We ran r2SCAN on ZrCoGeO [P4/nmm] and found that its shear elastic modulus is 77 GPa and its modulus of elasticity is 200 GPa.
When CoPd3Be4 [P4/mmm] is calculated with r2SCAN, the shear elastic modulus is 109 GPa and the modulus of elasticity is 275 GPa.
We ran r2SCAN on Yb3InF [Pm-3m] and found that its shear elastic modulus is 34 GPa and its modulus of elasticity is 82 GPa.
We ran r2SCAN on Cd2(CN2)Cl2 [C2/m] and found that its shear elastic modulus is 22 GPa and its modulus of elasticity is 59 GPa.